Calculated properties

compound, case, theory, remark, result
"F-transfer step from adsorbed PF3 to the Ru(0001) surface, PF3* → PF2* + F*", -, harmonic transition-state theory on rev-vdW-DF2, this method missed its lab check on barriers, "log₁₀ of the forward rate constant k_f (s⁻¹) at 200 °C 3.2; log₁₀ of the forward rate constant k_f (s⁻¹) at 300 °C 4.9; log₁₀ of the forward rate constant k_f (s⁻¹) at 400 °C 6.1; lg(k_rev/s⁻¹) at 300 °C, site-normalised, unit coverages 3.9; log10 of the reaction probability per gas-surface collision at 300 °C 0.0"
the reaction Cu(hfac)2* → Cu(hfac)* + hfac* on Cu(111), hfac: hexafluoroacetylacetonate, harmonic transition-state theory on r²SCAN+rVV10//rev-vdW-DF2, the same calculation in rev-vdW-DF2 missed its lab check on barriers, "log₁₀ of the forward rate constant k_f (s⁻¹) at 200 °C 11.4; log₁₀ of the forward rate constant k_f (s⁻¹) at 300 °C 11.6; log₁₀ of the forward rate constant k_f (s⁻¹) at 400 °C 11.8; lg(k_rev/s⁻¹) at 300 °C, site-normalised, unit coverages 11.3; log10 of the reaction probability per gas-surface collision at 300 °C 0.0"
"H-transfer step from adsorbed SiHOH to the Mo(321) surface, SiHOH* → SiOH* + H*", -, harmonic transition-state theory on optB88-vdW//rev-vdW-DF2, the same calculation in rev-vdW-DF2 missed its lab check on barriers, "log₁₀ of the forward rate constant k_f (s⁻¹) at 200 °C 13.0; log₁₀ of the forward rate constant k_f (s⁻¹) at 300 °C 13.0; log₁₀ of the forward rate constant k_f (s⁻¹) at 400 °C 13.1; lg(k_rev/s⁻¹) at 300 °C, site-normalised, unit coverages 9.1"
cleavage of adsorbed SiHBr into adsorbed SiH and one Br adatom on the Si-terminated (021) face of TiSi2 in the C49 structure (lattice constants ordered a < c < b), -, harmonic transition-state theory on RPBE//rev-vdW-DF2, -, "log₁₀ of the forward rate constant k_f (s⁻¹) at 200 °C 10.8; log₁₀ of the forward rate constant k_f (s⁻¹) at 300 °C 11.1; log₁₀ of the forward rate constant k_f (s⁻¹) at 400 °C 11.4; lg(k_rev/s⁻¹) at 300 °C, site-normalised, unit coverages 6.7"
the reaction AlH(Me-amd)* → Al(Me-amd)* + H* on Co(0001), "Me-amd: N,N'-dimethylacetamidinate", harmonic transition-state theory on rev-vdW-DF2, this method missed its lab check on barriers, "log₁₀ of the forward rate constant k_f (s⁻¹) at 200 °C 3.7; log₁₀ of the forward rate constant k_f (s⁻¹) at 300 °C 5.0; log₁₀ of the forward rate constant k_f (s⁻¹) at 400 °C 6.0; lg(k_rev/s⁻¹) at 300 °C, site-normalised, unit coverages 4.2"
CCHCHC(C)CHC* → CCHCHCC* + CHC* on Rh(211), -, harmonic transition-state theory on RPBE//rev-vdW-DF2, -, "log₁₀ of the forward rate constant k_f (s⁻¹) at 200 °C 1.3; log₁₀ of the forward rate constant k_f (s⁻¹) at 300 °C 3.4; log₁₀ of the forward rate constant k_f (s⁻¹) at 400 °C 4.9; lg(k_rev/s⁻¹) at 300 °C, site-normalised, unit coverages -1.6"
reaction Mo(N(CH3)2)3(NH)* + H* → Mo(N(CH3)2)2(NH)* + HN(CH3)2* on Mo/N-terminated β-Mo2N(001), -, harmonic transition-state theory on r²SCAN+rVV10//rev-vdW-DF2, "the same calculation in rev-vdW-DF2 missed its lab check on barriers; the saddle is only one stage's, and another may be higher; DFT didn't follow the whole path", "log10 of the forward rate coefficient in s⁻¹ per surface site at 200 °C, for unit coverages of the reactants -3.0; log10 of the forward rate coefficient in s⁻¹ per surface site at 300 °C, for unit coverages of the reactants -0.4; log10 of the forward rate coefficient in s⁻¹ per surface site at 400 °C, for unit coverages of the reactants 1.5; lg(k_rev/s⁻¹) at 300 °C, site-normalised, unit coverages 2.1"
elementary step AlH2* → AlH* + H* at the Al/Ir-terminated (110) surface of IrAl, -, harmonic transition-state theory on optB88-vdW//rev-vdW-DF2, the same calculation in rev-vdW-DF2 missed its lab check on barriers; a bond is so stretched that an adsorbate may be little more than its pieces, log₁₀ of the forward rate constant k_f (s⁻¹) at 200 °C 11.7; log₁₀ of the forward rate constant k_f (s⁻¹) at 300 °C 12.0; log₁₀ of the forward rate constant k_f (s⁻¹) at 400 °C 12.2
reaction Mo((CH3)3CN)2(N(CH3)2)2* → Mo((CH3)3CN)2(N(CH3)2)* + N(CH3)2* on Si-terminated tetragonal MoSi2(112), -, harmonic transition-state theory on r²SCAN+rVV10//rev-vdW-DF2, "the same calculation in rev-vdW-DF2 missed its lab check on barriers; the saddle has no imaginary mode on a rigid slab; the barrier may be too low, as DFT didn't follow the whole path", "log₁₀ of the forward rate constant k_f (s⁻¹) at 200 °C 9.3; log₁₀ of the forward rate constant k_f (s⁻¹) at 300 °C 9.9; log₁₀ of the forward rate constant k_f (s⁻¹) at 400 °C 10.4; lg(k_rev/s⁻¹) at 300 °C, site-normalised, unit coverages -5.1; log10 of the reaction probability per gas-surface collision at 300 °C 0.0"
"dissociation step *cyclo[CH(SiH)CHCHCHCH] → *C5H5 + *SiH on TiSi(210) (Si-terminated, axes b < c < a)", -, harmonic transition-state theory on rev-vdW-DF2, this method missed its lab check on barriers, "log₁₀ of the forward rate constant k_f (s⁻¹) at 200 °C 7.2; log₁₀ of the forward rate constant k_f (s⁻¹) at 300 °C 8.3; log₁₀ of the forward rate constant k_f (s⁻¹) at 400 °C 9.1; lg(k_rev/s⁻¹) at 300 °C, site-normalised, unit coverages 5.4"
reaction IrO(EtCp)* → Ir(EtCp)* + O* on Ir(111), -, harmonic transition-state theory on optB88-vdW//rev-vdW-DF2, the same calculation in rev-vdW-DF2 missed its lab check on barriers, "log₁₀ of the forward rate constant k_f (s⁻¹) at 200 °C 9.6; log₁₀ of the forward rate constant k_f (s⁻¹) at 300 °C 10.4; log₁₀ of the forward rate constant k_f (s⁻¹) at 400 °C 10.9; lg(k_rev/s⁻¹) at 300 °C, site-normalised, unit coverages 6.3"
"Ru–O bond cleavage in adsorbed RuO, leaving Ru* and O*, on RuAl(100) with Al termination", -, harmonic transition-state theory on optB88-vdW//rev-vdW-DF2, the same calculation in rev-vdW-DF2 missed its lab check on barriers; the program warned about an electronic state, "log₁₀ of the forward rate constant k_f (s⁻¹) at 200 °C 7.7; log₁₀ of the forward rate constant k_f (s⁻¹) at 300 °C 8.7; log₁₀ of the forward rate constant k_f (s⁻¹) at 400 °C 9.3; lg(k_rev/s⁻¹) at 300 °C, site-normalised, unit coverages 3.8"
"H-transfer step from adsorbed CH2CH to the Ni(111) surface, CH2CH* → CH2C* + H*", -, harmonic transition-state theory on r²SCAN+rVV10//rev-vdW-DF2, the same calculation in rev-vdW-DF2 missed its lab check on barriers, "log₁₀ of the forward rate constant k_f (s⁻¹) at 200 °C 10.3; log₁₀ of the forward rate constant k_f (s⁻¹) at 300 °C 10.8; log₁₀ of the forward rate constant k_f (s⁻¹) at 400 °C 11.2; lg(k_rev/s⁻¹) at 300 °C, site-normalised, unit coverages 8.0"
reaction Ti(CH3CH(CH3)O)2* → Ti(CH3CH(CH3)O)(CH3C(CH3)O)* + H* on N/Ti-terminated TiN(100), -, harmonic transition-state theory on RPBE//rev-vdW-DF2, "the barrier may be too low, as DFT didn't follow the whole path", log₁₀ of the forward rate constant k_f (s⁻¹) at 200 °C -0.6; log₁₀ of the forward rate constant k_f (s⁻¹) at 300 °C 1.7; log₁₀ of the forward rate constant k_f (s⁻¹) at 400 °C 3.3
reaction Ir(EtCp)* → Ir* + (EtCp)* on Si-terminated IrSi(011) (axes b < a < c), -, harmonic transition-state theory on optB88-vdW//rev-vdW-DF2, the same calculation in rev-vdW-DF2 missed its lab check on barriers; DFT didn't follow the whole path, "log₁₀ of the forward rate constant k_f (s⁻¹) at 200 °C -13.5; log₁₀ of the forward rate constant k_f (s⁻¹) at 300 °C -9.0; log₁₀ of the forward rate constant k_f (s⁻¹) at 400 °C -5.8; lg(k_rev/s⁻¹) at 300 °C, site-normalised, unit coverages 1.8"
elementary step SiHI* → SiI* + H* at the Ni/Si-terminated (111) surface of NiSi, -, harmonic transition-state theory on optB88-vdW//rev-vdW-DF2, the same calculation in rev-vdW-DF2 missed its lab check on barriers; the saddle has no imaginary mode on a rigid slab, "log₁₀ of the forward rate constant k_f (s⁻¹) at 200 °C 6.9; log₁₀ of the forward rate constant k_f (s⁻¹) at 300 °C 7.9; log₁₀ of the forward rate constant k_f (s⁻¹) at 400 °C 8.6; lg(k_rev/s⁻¹) at 300 °C, site-normalised, unit coverages 1.5"
AlBrCl2_ad → AlBrCl_ad + Cl_ad on Al-terminated γ-TiAl (110), -, harmonic transition-state theory on rev-vdW-DF2, this method missed its lab check on barriers, "log₁₀ of the forward rate constant k_f (s⁻¹) at 200 °C 10.8; log₁₀ of the forward rate constant k_f (s⁻¹) at 300 °C 11.1; log₁₀ of the forward rate constant k_f (s⁻¹) at 400 °C 11.4; lg(k_rev/s⁻¹) at 300 °C, site-normalised, unit coverages 11.7; log10 of the reaction probability per gas-surface collision at 300 °C 0.0"